First-principles data

Calculations on Zn(C2H5)2 adsorbed on Cl-precovered Ru(0001) with 5.9 Cl atoms per nm² (supercell area of 1.02 nm²) with RPBE//rev-vdW-DF2 (remark: the same calculation in rev-vdW-DF2 missed its lab check on clean surfaces; an adsorbed state may be short-lived; only a state on top of the layer, and a chemisorbed one may have been missed) yield an E_ads (negative if bound) of 0.33 eV. Calculations on CH3CH2I* on C6H6-precovered Mo(110), 1.7 C6H6 nm⁻² (supercell area of 1.75 nm²) with RPBE//rev-vdW-DF2 (remark: the same calculation in rev-vdW-DF2 missed its lab check on clean surfaces) yield an E_ads (negative if bound) of -0.23 eV. Calculations on HCOOH adsorbed on Rh(111) precovered with 1.3 hfac per nm² (1.57 nm² cell, hfac: hexafluoroacetylacetonate) with rev-vdW-DF2 (remark: this method missed its lab check on clean surfaces) yield an E_ads (negative if bound) of -0.88 eV. With RPBE//rev-vdW-DF2, we obtain for CH3 adsorbed on Ir(211) precovered with 1.6 acac per nm² (1.82 nm² cell, acac: acetylacetonate) (remark: the same calculation in rev-vdW-DF2 missed its lab check on clean surfaces; the layer has a lower arrangement that the search missed; the search may have missed a lower arrangement of the layer) an E_ads (negative if bound) of -2.02 eV.